Computed values

bare GaAs(111)B-(2×2), neutral B atom on Ga's site, surface supercell of 1.66 nm² by RPBE//r2SCAN+rVV10 (remark: r2SCAN+rVV10 missed its lab check) -> energy change on moving the atom from the sixth layer to the second layer -0.49 eV, segregation energy to the 4th atomic layer from the 6th (negative = energetically favored) 0.09 eV